Q: What does DFT (r2SCAN) give for an O atom (bonded to 3 In; 3.49 Å from the defect) at an O vacancy holding one H (charge +1; as H on metal; the missing O was bonded to 3 In and 1 Zn; nearest metals Zn at 1.8 Å, In at 2.2 Å, In at 2.3 Å, In at 2.8 Å and In at 2.9 Å) in amorphous indium zinc oxide with an atomic In:Zn ratio of 1:1 (remark: not checked against measurements; a learned potential made the glass; without the cell's charged background, about 0.2 eV higher per unit of positive charge; with the core hole its sign may differ)?
A: The O 1s XPS binding energy shift (initial-state approximation) referenced to the mean of all O sites in the defect-free film is -0.15 eV and the O 1s BE shift (initial state only, same atom, defective minus pristine) is -0.03 eV.

Q: What does DFT (r2SCAN) give for an O atom (bonded to 2 Ga and 1 Zn; 3.89 Å from the defect) at interstitial H (charge -1; as H on metal; nearest metals Ga at 1.6 Å, Ga at 2.1 Å, Ga at 2.5 Å, Ga at 3.0 Å and Ga at 3.7 Å) in amorphous gallium zinc oxide with an atomic Ga:Zn ratio of 5:1 (remark: not checked against measurements; a learned potential made the glass; usually not the lowest form at this charge; includes a lasting rearrangement of the glass; without the cell's charged background, about 0.2 eV higher per unit of positive charge; with the core hole its sign may differ)?
A: The O 1s XPS binding energy shift (initial-state approximation) referenced to the mean of all O sites in the defect-free film is -0.43 eV and the O 1s BE shift (initial state only, same atom, defective minus pristine) is -0.42 eV.

Q: What does DFT (r2SCAN) give for an O atom (bonded to 3 Ga; 2.24 Å from the defect) at an O vacancy (charge +2; the missing O was bonded to 3 Ga; nearest metals Ga at 1.7 Å, Ga at 2.1 Å, Ga at 2.8 Å, Ga at 3.1 Å and Ga at 3.6 Å) in amorphous Ga2O3 (a-Ga2O3) (remark: not checked against measurements; a learned potential made the glass; includes a lasting rearrangement of the glass; without the cell's charged background, about 0.2 eV higher per unit of positive charge; with the core hole its sign may differ)?
A: The O 1s XPS binding energy shift (initial-state approximation) referenced to the mean of all O sites in the defect-free film is -0.19 eV and the O 1s BE shift (initial state only, same atom, defective minus pristine) is 0.48 eV.

Task: estimate the DFT (r2SCAN) result for an O atom (bonded to 4 Zn; 2.84 Å from the defect) at interstitial H (charge -1; as H on metal; nearest metals Zn at 1.6 Å, Zn at 1.7 Å, Zn at 2.7 Å, Zn at 2.9 Å and Zn at 3.0 Å) in amorphous gallium zinc oxide with an atomic Ga:Zn ratio of 1:5 (remark: not checked against measurements; a learned potential made the glass; usually not the lowest form at this charge; includes a lasting rearrangement of the glass; without the cell's charged background, about 0.2 eV higher per unit of positive charge; with the core hole its sign may differ).
Answer: O 1s XPS binding energy shift (initial-state approximation) referenced to the mean of all O sites in the defect-free film 0.26 eV and O 1s BE shift (initial state only, same atom, defective minus pristine) 0.10 eV

Task: estimate the DFT (r2SCAN) result for an O atom (bonded to 2 In and 1 Ga; to 3 In and 1 Ga without the defect; 2.69 Å from the defect) at an O vacancy (charge 0; the missing O was bonded to 2 In and 1 Ga; nearest metals In at 1.6 Å, Ga at 1.7 Å, In at 2.4 Å, Zn at 3.3 Å and In at 3.6 Å) in a-In–Ga–Zn–O with cation ratio In:Ga:Zn = 5:1:6 (remark: not checked against measurements; a learned potential made the glass; it may ionize in a larger cell; with the core hole its sign may differ).
Answer: O 1s XPS binding energy shift (initial-state approximation) referenced to the mean of all O sites in the defect-free film -0.54 eV and O 1s BE shift (initial state only, same atom, defective minus pristine) -0.23 eV

Q: What does DFT (r2SCAN) give for an O atom (bonded to 2 Ga and 1 Zn; 3.76 Å from the defect) at an O vacancy (charge 0; the missing O was bonded to 2 Ga and 1 Zn; nearest metals Ga at 1.4 Å, Zn at 1.9 Å, Ga at 2.0 Å, Ga at 3.3 Å and Ga at 3.4 Å) in amorphous gallium zinc oxide with an atomic Ga:Zn ratio of 1:1 (remark: not checked against measurements; a learned potential made the glass; with the core hole its sign may differ)?
A: The O 1s XPS binding energy shift (initial-state approximation) referenced to the mean of all O sites in the defect-free film is -0.05 eV and the O 1s BE shift (initial state only, same atom, defective minus pristine) is -0.10 eV.

Q: What does DFT (r2SCAN) give for an O atom (bonded to 1 In, 1 Ga and 2 Zn; to 1 In, 1 Ga and 3 Zn without the defect; 3.12 Å from the defect) at an O vacancy holding two H (charge +2; as one H on metal and a hydroxyl; the missing O was bonded to 2 In and 2 Zn; nearest metals In at 2.1 Å, In at 2.2 Å, Zn at 2.6 Å, Zn at 3.1 Å and Zn at 3.2 Å) in a-In–Ga–Zn–O with cation ratio In:Ga:Zn = 2:1:3 (remark: not checked against measurements; a learned potential made the glass; without the cell's charged background, about 0.2 eV higher per unit of positive charge; with the core hole its sign may differ)?
A: The O 1s XPS binding energy shift (initial-state approximation) referenced to the mean of all O sites in the defect-free film is 0.60 eV and the O 1s BE shift (initial state only, same atom, defective minus pristine) is 0.10 eV.

Q: What does DFT (r2SCAN) give for an O atom (bonded to 3 In and 1 Ga; 3.77 Å from the defect) at an O vacancy (charge 0; the missing O was bonded to 3 In and 1 Ga; nearest metals In at 2.0 Å, In at 2.1 Å, In at 2.1 Å, Ga at 2.3 Å and Ga at 4.0 Å) in amorphous indium gallium oxide with an atomic In:Ga ratio of 2:1 (remark: not checked against measurements; a learned potential made the glass; it may ionize in a larger cell; with the core hole its sign may differ)?
A: The O 1s XPS binding energy shift (initial-state approximation) referenced to the mean of all O sites in the defect-free film is -0.12 eV and the O 1s BE shift (initial state only, same atom, defective minus pristine) is -0.11 eV.

Task: estimate the DFT (r2SCAN) result for an O atom (bonded to 2 Ga and 2 Zn; 3.58 Å from the defect) at interstitial H (charge +1; as a hydroxyl; nearest metals Ga at 2.4 Å, Ga at 2.4 Å, Zn at 2.6 Å, Zn at 2.7 Å and In at 2.8 Å) in amorphous In-Ga-Zn oxide (In:Ga:Zn = 1:2:1) (remark: not checked against measurements; a learned potential made the glass; without the cell's charged background, about 0.2 eV higher per unit of positive charge; with the core hole its sign may differ).
Answer: O 1s XPS binding energy shift (initial-state approximation) referenced to the mean of all O sites in the defect-free film 0.12 eV and O 1s BE shift (initial state only, same atom, defective minus pristine) -0.03 eV

Task: estimate the DFT (r2SCAN) result for an O atom (bonded to 3 In; to 3 In and 1 Zn without the defect; 3.21 Å from the defect) at an O vacancy (charge 0; the missing O was bonded to 1 In and 3 Zn; nearest metals Zn at 1.6 Å, Zn at 2.1 Å, Zn at 2.3 Å, In at 2.6 Å and Zn at 3.3 Å) in amorphous indium zinc oxide with an atomic In:Zn ratio of 1:5 (remark: not checked against measurements; a learned potential made the glass; with the core hole its sign may differ).
Answer: O 1s XPS binding energy shift (initial-state approximation) referenced to the mean of all O sites in the defect-free film -0.39 eV and O 1s BE shift (initial state only, same atom, defective minus pristine) -0.55 eV

Task: estimate the DFT (r2SCAN) result for an O atom (bonded to 4 Zn; 3.07 Å from the defect) at an O vacancy with one H 4.2 Å away (charge -1; as H on metal; the missing O was bonded to 1 Ga and 3 Zn; the metals nearest to the vacant site are Zn at 1.4 Å, Zn at 1.4 Å, Zn at 1.6 Å, Zn at 3.4 Å and Zn at 3.4 Å) in amorphous In-Ga-Zn oxide (In:Ga:Zn = 1:3:6) (remark: not checked against measurements; a learned potential made the glass; metals trap two of the electrons, and in HSE06 such forms are almost never as stable as charge +1; without the cell's charged background, about 0.2 eV higher per unit of positive charge; with the core hole its sign may differ).
Answer: O 1s XPS binding energy shift (initial-state approximation) referenced to the mean of all O sites in the defect-free film -0.17 eV and O 1s BE shift (initial state only, same atom, defective minus pristine) 0.09 eV

Task: estimate the DFT (r2SCAN) result for an O atom (bonded to 1 In, 2 Ga and 1 Zn; 2.91 Å from the defect) at interstitial H (charge -1; as H on metal; nearest metals Ga at 1.6 Å, Zn at 2.4 Å, Ga at 2.8 Å, Zn at 2.9 Å and Ga at 3.0 Å) in amorphous In-Ga-Zn oxide (In:Ga:Zn = 1:4:1) (remark: not checked against measurements; a learned potential made the glass; usually not the lowest form at this charge; without the cell's charged background, about 0.2 eV higher per unit of positive charge; with the core hole its sign may differ).
Answer: O 1s XPS binding energy shift (initial-state approximation) referenced to the mean of all O sites in the defect-free film 0.21 eV and O 1s BE shift (initial state only, same atom, defective minus pristine) -0.02 eV

Task: estimate the DFT (r2SCAN) result for an O atom (bonded to 3 In and 1 Zn; 3.31 Å from the defect) at interstitial H (charge -1; as H on metal; nearest metals In at 1.9 Å, In at 2.2 Å, In at 2.7 Å, In at 2.8 Å and Ga at 2.9 Å) in amorphous In-Ga-Zn oxide (In:Ga:Zn = 3:2:1) (remark: not checked against measurements; a learned potential made the glass; usually not the lowest form at this charge; without the cell's charged background, about 0.2 eV higher per unit of positive charge; with the core hole its sign may differ).
Answer: O 1s XPS binding energy shift (initial-state approximation) referenced to the mean of all O sites in the defect-free film -0.02 eV and O 1s BE shift (initial state only, same atom, defective minus pristine) -0.36 eV

Q: What does DFT (r2SCAN) give for an O atom (bonded to 1 Ga and 3 Zn; 3.26 Å from the defect) at an O vacancy (charge 0; the missing O was bonded to 4 Zn; nearest metals Zn at 1.5 Å, Zn at 1.6 Å, Zn at 1.9 Å, Zn at 2.2 Å and Zn at 3.1 Å) in amorphous gallium zinc oxide with an atomic Ga:Zn ratio of 1:2 (remark: not checked against measurements; a learned potential made the glass; with the core hole its sign may differ)?
A: The O 1s XPS binding energy shift (initial-state approximation) referenced to the mean of all O sites in the defect-free film is 0.25 eV and the O 1s BE shift (initial state only, same atom, defective minus pristine) is 0.06 eV.

Task: estimate the DFT (r2SCAN) result for an O atom (bonded to 1 In and 3 Zn; 3.94 Å from the defect) at an O vacancy (charge 0; the missing O was bonded to 2 In and 1 Zn; nearest metals Zn at 1.2 Å, In at 1.9 Å, In at 2.1 Å, Zn at 3.2 Å and Zn at 3.4 Å) in amorphous indium zinc oxide with an atomic In:Zn ratio of 1:3 (remark: not checked against measurements; a learned potential made the glass; with the core hole its sign may differ).
Answer: O 1s XPS binding energy shift (initial-state approximation) referenced to the mean of all O sites in the defect-free film 0.15 eV and O 1s BE shift (initial state only, same atom, defective minus pristine) -0.03 eV

Task: estimate the DFT (r2SCAN) result for an O atom (bonded to 1 In and 3 Ga; to 1 In and 2 Ga without the defect; 3.99 Å from the defect) at an O vacancy (charge +2; the missing O was bonded to 1 In and 2 Ga; nearest metals Ga at 2.1 Å, Ga at 2.2 Å, In at 2.9 Å, In at 3.3 Å and Ga at 3.4 Å) in amorphous In-Ga oxide (In:Ga = 1:2) (remark: not checked against measurements; a learned potential made the glass; without the cell's charged background, about 0.2 eV higher per unit of positive charge; with the core hole its sign may differ).
Answer: O 1s XPS binding energy shift (initial-state approximation) referenced to the mean of all O sites in the defect-free film 0.42 eV and O 1s BE shift (initial state only, same atom, defective minus pristine) 0.31 eV